Calculated properties

formula & symmetry & system & method & result \\
\hline
ScH & Fm-3m, #225 & - & DFT-r2SCAN & E_f -0.36 eV/atom \\
SrLaTa2O3N3 & Pc, #7 & - & DFT-HSE06 & computed smallest valence-to-conduction band separation at the same k-point 2.10 eV; computed band gap including spin-orbit coupling 2.04 eV \\
ScTi2N2 & C2/m, #12 & - & DFT-r2SCAN & bulk modulus 185 GPa \\
Mg4Te3Se & P-4m2, #115 & (100) surface plane & HSE06, as a correction to r²SCAN+rVV10 & HSE06 ionisation potential (IP) for the lowest-energy facet 6.37 eV; electron affinity (EA) from the HSE06 hybrid functional 3.21 eV \\
LiCd3 & P6_3/mmc, #194 & - & DFT-r2SCAN & modulus of elasticity in shear 27 GPa; Young modulus 68 GPa \\
YFeSi2 & P2_1/m, #11 & (001) surface plane & DFT-r2SCAN & surface formation energy 1.59 J m⁻² \\
Mg(BF4)F & C2/c & - & DFT-HSE06 & computed bandgap energy 9.92 eV \\
Au2In2TeS3 & C2, #5 & - & DFT-r2SCAN & net spin moment 0.00 μB per atom \\
PtGeAs & P2/m, #10 & (110) surface plane & RPA, on RPBE's structures & RPA adsorption energy of OH -0.23 eV; oxygen adsorption energy in the random phase approximation 0.56 eV; atomic oxygen adsorption energy minus OH adsorption energy within the random-phase approximation (RPA) 0.79 eV \\
CoGa3 & P42/mnm & (212) surface, no spin & DFT-r2SCAN & surface formation energy 1.19 J m⁻² \\
SbTeSe4 & P2/m, #10 & - & DFT-PBEsol & average volume per atom 26.1 Å^3/atom \\
GdCuO2 & R-3m & - & r²SCAN+U & ρ 6.54 g cm⁻³; decomposition energy ΔE_d (compound minus competing phases) 19 meV per atom \\